Computed values

NiPtPb2 (P-3m1) by HSE06 => formation energy from the elements -0.20 eV/atom
ordered Ga₀.₅Al₀.₅S (No. 62) by r²SCAN => computed smallest direct gap 2.113 eV
Al2 Li2 Se3 Te1 (No. 5) by HSE06 => mean interatomic distance between selenium and its 4 nearest neighbouring atoms 2.490 Å, mean interatomic distance between tellurium and its 4 nearest neighbouring atoms 2.669 Å
SrGeF6 (Fm-3m), +2.4% biaxial strain in the (111) plane by DD-r2SCANH+SOC => computed smallest direct gap 13.38 eV
Sb2 Sc3 Se1 (No. 164) by PET-OMat-S (machine-learned potential) => V/N 23.9 Å³/atom
Ir1 Ni1 Si2 (No. 25) by HSEsol => computed energy gap 0.00 eV
SrAgZn2In (Imm2) by OFR2 => density of states N(E) averaged over approximately EF ± 0.2 eV 0.518 states/eV per atom
Ge3 S2 Se3 Sn2 (No. 160), under 0.5 GPa by MS0 (remark: doubtful: the gap is so narrow that the bands may be crossed or inverted) => computed energy gap 0.12 eV